DFT results

[r2SCAN] BaSn2P2 (R-3m): total magnetic moment per atom = 0.00 μB/atom
[r2SCAN] LuCo₆Ge₆ (#191): total magnetic moment per atom = 0.00 μB/atom